## YAgSeS [P21], at 300 K
DFT (r2SCAN) results
frequency below which heat is carried (50%): 34 cm-1
frequency below which heat is carried (90%): 130 cm-1

## Mg3Ti2O7 [Cmc21, No. 36], evaluated at temperature T = 600 K
DFT (r2SCAN) results
frequency below which heat is carried (50%): 82 cm-1
frequency below which heat is carried (90%): 337 cm-1

## KPr(SO4)2 [P-1, No. 2], evaluated at temperature T = 600 K
DFT (r2SCAN) results
frequency below which heat is carried (50%): 47 cm-1
frequency below which heat is carried (90%): 234 cm-1

## Sr4Zr4O11 [P1, No. 1], evaluated at temperature T = 300 K
DFT (r2SCAN) results
frequency below which heat is carried (50%): 53 cm-1
frequency below which heat is carried (90%): 269 cm-1

## MoIr3 [P63/mmc], at 300 K
DFT (r2SCAN) results
frequency below which heat is carried (50%): 107 cm-1
frequency below which heat is carried (90%): 166 cm-1

## BaMgSe2 [Pnma, No. 62], evaluated at temperature T = 300 K
r2SCAN+rVV10 results
frequency below which heat is carried (50%): 45 cm-1
frequency below which heat is carried (90%): 119 cm-1

## Ba2NiZrS5 [Cmc21, No. 36], evaluated at temperature T = 300 K
r2SCAN+rVV10 results
frequency below which heat is carried (50%): 41 cm-1
frequency below which heat is carried (90%): 104 cm-1

## BaCuO2 [Cmcm], at 600 K
DFT (r2SCAN) results
frequency below which heat is carried (50%): 96 cm-1
frequency below which heat is carried (90%): 337 cm-1

## AgCuIn2Se4 [I-42m, No. 121], evaluated at temperature T = 300 K
r2SCAN+rVV10 results
frequency below which heat is carried (50%): 28 cm-1
frequency below which heat is carried (90%): 82 cm-1

## SrAl2SiO3N2 [P212121, No. 19], evaluated at temperature T = 300 K
DFT (r2SCAN) results
frequency below which heat is carried (50%): 72 cm-1
frequency below which heat is carried (90%): 491 cm-1

## Sr2AlVO5 [Ima2, No. 46], evaluated at temperature T = 600 K
r2SCAN+U results
frequency below which heat is carried (50%): 65 cm-1
frequency below which heat is carried (90%): 397 cm-1

## KInTe2 [I4/mcm, No. 140], evaluated at temperature T = 300 K
r2SCAN+rVV10 results
frequency below which heat is carried (50%): 34 cm-1
frequency below which heat is carried (90%): 96 cm-1

## BaAg2O4 [I41/a, No. 88], evaluated at temperature T = 600 K
DFT (r2SCAN) results
frequency below which heat is carried (50%): 48 cm-1
frequency below which heat is carried (90%): 117 cm-1

## GeSiON2 [P21, No. 4], evaluated at temperature T = 300 K
DFT (r2SCAN) results
frequency below which heat is carried (50%): 76 cm-1
frequency below which heat is carried (90%): 166 cm-1

## YMnAlS4 [Imma], at 300 K
DFT (r2SCAN) results
frequency below which heat is carried (50%): 47 cm-1
frequency below which heat is carried (90%): 129 cm-1

## MoO3 [Pna21, No. 33], evaluated at temperature T = 600 K
DFT (r2SCAN) results
frequency below which heat is carried (50%): 118 cm-1
frequency below which heat is carried (90%): 704 cm-1

## Sr2CoSi2O7 [P-421m], at 600 K
r2SCAN+U results
frequency below which heat is carried (50%): 49 cm-1
frequency below which heat is carried (90%): 225 cm-1

## GeO [Pmn21, No. 31], evaluated at temperature T = 300 K
r2SCAN+rVV10 results
frequency below which heat is carried (50%): 54 cm-1
frequency below which heat is carried (90%): 161 cm-1

## CaFe2O4 [Cmcm, No. 63], evaluated at temperature T = 300 K
r2SCAN+U results
frequency below which heat is carried (50%): 86 cm-1
frequency below which heat is carried (90%): 258 cm-1

## Gd2ZrO5 [Cmcm, No. 63], evaluated at temperature T = 300 K
DFT (r2SCAN) results
frequency below which heat is carried (50%): 55 cm-1
frequency below which heat is carried (90%): 171 cm-1

## CuMgP2O7 [P-1, No. 2], evaluated at temperature T = 300 K
DFT (r2SCAN) results
frequency below which heat is carried (50%): 69 cm-1
frequency below which heat is carried (90%): 225 cm-1

## MgCdO2 [R-3m, No. 166], evaluated at temperature T = 600 K
DFT (r2SCAN) results
frequency below which heat is carried (50%): 97 cm-1
frequency below which heat is carried (90%): 320 cm-1

## Ni7PdSi8 [P-1], at 600 K
DFT (r2SCAN) results
frequency below which heat is carried (50%): 69 cm-1
frequency below which heat is carried (90%): 126 cm-1

## HgZn3O4 [Pmn21, No. 31], evaluated at temperature T = 300 K
DFT (r2SCAN) results
frequency below which heat is carried (50%): 44 cm-1
frequency below which heat is carried (90%): 173 cm-1

## Sr2Pd3O8 [C2/m, No. 12], evaluated at temperature T = 600 K
DFT (r2SCAN) results
frequency below which heat is carried (50%): 61 cm-1
frequency below which heat is carried (90%): 196 cm-1

## LaAgOSe [P4/nmm, No. 129], evaluated at temperature T = 300 K
DFT (r2SCAN) results
frequency below which heat is carried (50%): 113 cm-1
frequency below which heat is carried (90%): 377 cm-1

## PbBi4Te7 [P-3m1], at 300 K
r2SCAN+rVV10 results
frequency below which heat is carried (50%): 26 cm-1
frequency below which heat is carried (90%): 83 cm-1

## SrSc2S4 [Pnma, No. 62], evaluated at temperature T = 300 K
DFT (r2SCAN) results
frequency below which heat is carried (50%): 67 cm-1
frequency below which heat is carried (90%): 183 cm-1

## Ba3P6O6N8 [P-3], at 300 K
DFT (r2SCAN) results
frequency below which heat is carried (50%): 61 cm-1
frequency below which heat is carried (90%): 445 cm-1

## Bi3InTe6 [R3m, No. 160], evaluated at temperature T = 300 K
r2SCAN+rVV10 results
frequency below which heat is carried (50%): 25 cm-1
frequency below which heat is carried (90%): 85 cm-1

## sulvanite-type Cu3VTe4, evaluated at temperature T = 600 K
r2SCAN+rVV10 results
frequency below which heat is carried (50%): 32 cm-1
frequency below which heat is carried (90%): 66 cm-1

## Dy2HfS5 [Pnma, No. 62], evaluated at temperature T = 600 K
DFT (r2SCAN) results
frequency below which heat is carried (50%): 41 cm-1
frequency below which heat is carried (90%): 109 cm-1